{"compound": "gaseous WH5⁻", "system": "triplet, anion of: tungsten pentahydride", "method": "ωB97X-D3(BJ)", "distance from the W centre to the nearest ligand H atom [Å]": 1.733, "maximum centre-to-ligand W–H distance [Å]": 1.873, "smallest angle between two W–H bonds at the same W atom [°]": 78, "largest hydrogen–tungsten–hydrogen bond angle [°]": 176}